half-Heusler FeTaSb in F-43m (-1.5% uniaxial strain along [110]) was studied in GLLB-SC (remark: doubtful), where its reciprocal of the direction-averaged inverse hole effective mass equals 1.044 m_e.
Within r²SCAN, Al4Ga4NP7 in Cm is found to have an average electron effective mass of 0.22 m_e.
Within r²SCAN+rVV10, RuGe2 in Fm-3m is found to have an electronic density of states near the Fermi level (within about 0.2 eV) of 0.781 states/eV per atom and an average band velocity magnitude at E_F of 4.754 10⁵ m/s.
HgZnS2 in P3m1 was studied in PBEsol, where its atomic volume equals 22.2 A^3/atom.